{"compound": "clean Al(111)", "system": "surface Al atom (bonded to 8 Al, and to N of the adsorbate; 0.1 Å above the adsorbate-free surface's top heavy atom; one of 2 alike) beside intact adsorbed NO, surface coverage 0.91 nm⁻²", "method": "r2SCAN+rVV10", "remark": "at best metastable, as a reacted form is lower", "shortest Al-Al bond distance [angstrom]": 2.73, "longest Al–Al bond length [angstrom]": 3.00, "aluminum–nitrogen bond distance to the adsorbate [angstrom]": 1.86}